First-principles data

crystal & space group & system & theory & remark & result \\
\hline
BeCd$_2$SeTe$_2$ & Imm2 & (010) facet, 6.4 Å film & HSE06 & - & mean nearest-neighbour distance 2.553 Å; geometric slab thickness excluding atomic radii 4.976 Å; shortest nearest-neighbor distance 2.337 Å \\
Zr$_3$AlC$_2$ MAX phase & - & antimony on the zirconium site (Sb$_\text{Zr}$) (6-fold site), 1 in 18 & MS0 & doubtful: it includes the strain energy of another functional's geometry & substitution energy E$_{sub}$ 6.96 eV \\